## elpasolite (dipotassium sodium aluminum hexafluoride)
r²SCAN with spin–orbit coupling results
SO split-off energy: 0.032 eV
spin-orbit-induced spin splitting in the valence band: 0.00 meV
valence-band spin-splitting coefficient α: 0.00 eV Å
spin-splitting energy ΔE (CB): 0.00 meV
linear spin-splitting coefficient of the conduction band: 0.00 eV Å

## La₃Ag₃Al₈ [Immm]
DFT-r2SCAN results
average imaginary part of the interband relative permittivity (800–2500 nm): 44

## Ti₂Pd₂Sn [Cmcm]
DFT-r2SCAN results
volume magnetization μ0M: 0.29 T
spin polarization at the Fermi level: 23 %

## Ni₈IrPt₂ [P-1]
DFT-r2SCAN results
volume magnetization μ0M: 0.71 T
spin polarization at the Fermi level: -66 %

## Sr₂Ni₄InSb₃ [P-4m2]
DFT-r2SCAN results
CIELAB lightness: 72
a* coordinate in CIELAB color space: 3
b* (CIELAB color): 18
chroma C*: 18

## Zr₃SiO [Cmcm]
DFT-r2SCAN results
4d orbital population per Zr atom (occupied states): 3.0
mean energy of the filled zirconium 4d states measured from the Fermi level: -2.26 eV
3p orbital population per Si atom (occupied states): 3.0
mean energy of the filled silicon 3p states measured from the Fermi level: -3.02 eV
2p orbital population per O atom (occupied states): 4.8
mean energy of the filled oxygen 2p states measured from the Fermi level: -6.92 eV

## La₁₂AlGe₅ [Immm]
DFT-r2SCAN results
TCW: 6.2 K

## Mn3(SeO3)4 [P-1]
DFT-HSE06 results
theoretical minimum vertical gap between the valence and conduction bands: 1.97 eV

## V3O4F2 [P-1]
r²SCAN+U results
volume magnetization μ0M: 0.61 T

## NaMnAsO₄ [Pnma]
r²SCAN+U results
magnitude of CQ(Mn): 32.9 MHz
max. NQR freq. (Mn): 9.78 MHz
EFG tensor eigenvalue Vzz for As: -2.68 ×10²¹ V/m²
η of the EFG at As: 0.48
magnitude of CQ(As): 20.2 MHz
max. NQR freq. (As): 10.5 MHz

## ScMg₅In₆ [Immm]
DFT-r2SCAN results
unscreened intraband plasma energy: 6.01 eV
smallest principal value of unscreened ħω_p: 5.74 eV
lowest bulk plasmon energy: 11.84 eV
plasmonic quality factor −ε1/ε2 at 633 nm: 0.74
solar absorptivity of the opaque material: 25 %
luminous transmittance of a 10 nm thick film: 16 %

## La3IrPt2Sn3 [P-62m]
DFT-r2SCAN results
small-sphere absorption in water over the 400–700 nm range: 12 μm²/μm³
small-sphere absorption in water over the 700–1350 nm range: 3.1 μm²/μm³

## BaGa₄Al₃ [P4/mmm]
DFT-r2SCAN results
3p orbital population per Al atom (occupied states): 2.2
mean energy of the filled aluminum 3p states measured from the Fermi level: -3.47 eV

## Mg3NbRh4 [I4/mmm]
DFT-r2SCAN results
remark: metallic, and in good metals electrons carry most of the heat
Pugh's ratio B/G: 1.95
longitudinal sound velocity: 5.69 km/s
vt: 3.14 km/s
mean sound velocity vm: 3.49 km/s
Debye temperature TD: 422 K
κL,min: 1.1 W m-1 K-1

## ThCo2P2 [P4/nmm]
DFT-r2SCAN results
incompressibility: 181 GPa

## NaAgBrCl [P-6m2]
r²SCAN+rVV10 results
E_form: -1.19 eV atom⁻¹

## Ti₆IrGa [Pm-3]
DFT-r2SCAN results
ωp: 2.55 eV
root mean square (RMS) electron velocity on the Fermi surface: 2.57 ×10⁵ m/s
product of electrical resistivity ρ and carrier mean free path λ: 20.7 ×10⁻¹⁶ Ω m²
degree of spin polarization of the current: 21 %

## Mg₅ZnO₆ [C2/m]
DFT-r2SCAN results
3d orbital population per Zn atom (occupied states): 9.9
centroid of the occupied Zn 3d PDOS (E_VBM = 0): -4.39 eV
2p orbital population per O atom (occupied states): 5.5
centroid of the occupied O 2p PDOS (E_VBM = 0): -2.28 eV

## CaYSc₂ [P4mm]
DFT-r2SCAN results
imaginary part of the dielectric constant due to interband transitions at 0.5 eV: 30
imaginary part of the dielectric constant due to interband transitions at 0.75 eV: 38
imaginary part of the dielectric constant due to interband transitions at 1 eV: 37
imaginary part of the dielectric constant due to interband transitions at 1.25 eV: 32
imaginary part of the dielectric constant due to interband transitions at 1.5 eV: 24
imaginary part of the dielectric constant due to interband transitions at 2 eV: 14

## La6As5P [C2/m]
DFT-HSE06 results
theoretical band-gap energy: 0.00 eV

## HfAgAu [I4mm]
DFT-r2SCAN results
Hf spin moment magnitude (with SOC): 0.15 μ_B
net μ_spin (SOC): 0.28 μB per formula unit

## Cu₂RhF₆ [Pnnm]
r²SCAN+U results
3d orbital population per Cu atom (occupied states): 9.5
mean energy of the filled copper 3d states measured from the Fermi level: -2.95 eV
4d orbital population per Rh atom (occupied states): 7.1
mean energy of the filled rhodium 4d states measured from the Fermi level: -3.13 eV
2p orbital population per F atom (occupied states): 5.6
mean energy of the filled fluorine 2p states measured from the Fermi level: -6.10 eV

## C₁₂H₁₂N₂O₂S [P-1]
r²SCAN+rVV10 results
electron DOS mass mde: 4.1 m_e
effective density of states in the conduction band at 300 K: 2.1e+20 cm⁻³
energy of the next conduction band above the lowest one: 0.37 eV
hole mass: 6.5 m_e
hole DOS effective mass: 5.4 m_e
valence band effective density of states Nv at 300 K: 3.2e+20 cm⁻³

## Cr₅Al [Cmmm]
DFT-r2SCAN results
imaginary part of the dielectric constant due to interband transitions at 3 eV: 23
imaginary part of the dielectric constant due to interband transitions at 5 eV: 11

## LaPd₂Ga₅ [Immm]
DFT-r2SCAN results
4s orbital population per Ga atom (occupied states): 1.1
mean energy of the filled gallium 4s states measured from the Fermi level: -6.68 eV
4p orbital population per Ga atom (occupied states): 2.0
mean energy of the filled gallium 4p states measured from the Fermi level: -3.68 eV

## La6Ag5Al [Cmmm]
DFT-r2SCAN results
average Bader charge of La: 1.28 e
average Bader charge of Ag: -1.29 e
average Bader charge of Al: -1.20 e

## Cs₂AgScI₆ [Fm-3m]
r²SCAN+rVV10 results
electron DOS mass mde: 2.9 m_e
effective density of states in the conduction band at 300 K: 1.2e+20 cm⁻³
energy of the next conduction band above the lowest one: 0.00 eV
hole mass: 0.72 m_e
hole DOS effective mass: 5.8 m_e
valence band effective density of states Nv at 300 K: 3.5e+20 cm⁻³

## Ba₅Dy₈Zn₄O₂₁ [I4/m]
DFT-HSE06 results
remark: 4f levels left out
theoretical minimum vertical gap between the valence and conduction bands: 4.93 eV

## demicheleite-(I) (bismuth thioiodide)
r²SCAN+rVV10 shifted to the HSE06 gap results
real part of the refractive index for E ∥ a at 589 nm: 3.12
nb(589 nm): 3.67
refractive index n in the crystallographic c direction at λ = 589 nm: 3.44

## AgMg(SeO₃)₂ [C2/m]
DFT-r2SCAN results
electron effective mass m*: 3.60 m_e

## Ba₄Mn₂PtO₁₀ [Cmce]
r²SCAN+U results
electron effective mass m*: 6.10 m_e

## Mg₃RhPt₂In₃ [P-62m]
DFT-r2SCAN results
DOS at the Fermi level (SOC included): 0.38 per eV per atom